First-principles data

| formula | system | method | remark | C 1s XPS binding energy referred to the vacuum level of the surface before adsorption and calibrated to a single measured peak [eV] |
|---|---|---|---|---|
| α-cristobalite SiO2(101) with 4.9 single silanols per nm² | C atom (in a molecule with no bond to the surface; bonded to 3 H and C) of intact adsorbed BuSH, coverage 0.61 per nm² | HSE06 ΔSCF on r2SCAN+rVV10 geometries | its lab check passed, but had no case like this | 289.94 |